Simulation summary

Task: estimate the rev-vdW-DF2 result for the band of the skeletal bend at CH bonded to two C and Hf (the lower in wavenumber of 2 such; 4 modes per cell) at the reacting site before the step O-Hf(C5H5)2Cl* + H2O → O-Hf(C5H5)2(OH)* + HCl (earlier: HfCp2Cl2 binds at O-H and loses Cl as HCl) on α-cristobalite SiO2(101) surface with 4.9 single silanol groups per nm² (A_cell = 1.6 nm²) (remark: not checked against measurements).
Answer: per-cell infrared absorption intensity for light polarized normal to the surface 0.6 km/mol